Compound  Space group  Case  Method  Energy difference ΔE with respect to the unstrained lattice [meV/atom]  Uniaxial stress (+ tensile, − compressive) [GPa]
ordered PbSnS1.5Te0.5  Pmm2  [100] axis strained uniaxially by -2.4%  PET-OMat-S (machine-learned potential)  2.095  -0.990